Simulation summary

Task: estimate the PBE0-D3(BJ)//ωB97X-D3(BJ) result for the gas-phase ion-pair formation e⁻ + Ni(OH)(dmap) → Ni(OH)⁻ + dmap⁺ (rearranged) + e⁻ (dmap: 1-dimethylamino-2-propoxo) (remark: not checked against measurements; a ground state's spin is unsure).
Answer: thermodynamic threshold energy at 0 K 7.70 eV

Task: estimate the DFT-r2SCAN result for an O atom (bonded to 4 In; 3.67 Å from the defect) at interstitial H (charge -1; as H on metal; nearest metals In at 1.7 Å, In at 1.8 Å, In at 2.7 Å, Zn at 3.4 Å and Zn at 3.6 Å) in indium zinc oxide (amorphous, 5 In per 1 Zn) (remark: not checked against measurements; a learned potential made the glass; usually not the lowest form at this charge; without the cell's charged background, about 0.2 eV higher per unit of positive charge; with the core hole its sign may differ).
Answer: O 1s BE shift (initial state only) vs. mean O BE of the defect-free film -0.04 eV and ΔE_B(O 1s, initial state) with respect to the same site in the defect-free cell -0.21 eV

Task: estimate the r²SCAN ΔSCF result for an O atom (of a hydroxyl; neighbours Zn at 2.03 Å (which has 4 O), In at 2.24 Å (6 O), In at 2.26 Å (5 O); H at 1.011 Å; 1.01 Å from the defect) at interstitial H (charge +1; as a hydroxyl; nearest metals Zn at 2.3 Å, Zn at 2.4 Å, In at 2.5 Å, In at 2.7 Å and Zn at 2.9 Å) in indium zinc oxide (amorphous, 1 In per 5 Zn) (remark: a learned potential made the glass; without the cell's charged background, about 0.2 eV higher per unit of positive charge).
Answer: O 1s XPS binding energy shift vs. the mean over O atoms in the defect-free film 1.14 eV

Task: estimate the ωB97M-V with measured sublimation enthalpies and rev-vdW-DF2's formation energy of the solid result for the reaction Ti(N(CH3)2)3Cp(g) + 8 Al(CH3)2Cl(g) + 9/2 H2(g) → Al3Ti(s) + AlCp(g) + 4 Al(CH3)Cl2(g) + 3 HCN(g) + 15 CH4(g) (remark: this method missed its lab check).
Answer: reaction enthalpy ΔH at T = 298 K -2.56 eV